First-principles data

[r²SCAN] AuPd2Fe3 (C2/m, no. 12): density = 11.26 g/cm³, energy above competing phases = 60 meV/atom, cohesive energy = 4.32 eV/atom, states at Fermi level = 0.66 per eV per atom
[r²SCAN] SrLu2Hf4S12 (P-31m): density = 5.32 g/cm³, energy above competing phases = 21 meV/atom, cohesive energy = 5.76 eV/atom
[r²SCAN] GeIr2O6 (P-42_1m, no. 113): density = 10.00 g/cm³, energy above competing phases = 11 meV/atom, cohesive energy = 5.14 eV/atom, states at Fermi level = 0.28 per eV per atom
[r2SCAN+rVV10] HgLu2Se2S2 (R-3m, no. 166): density = 6.71 g/cm³, energy above competing phases = 157 meV/atom, cohesive energy = 4.59 eV/atom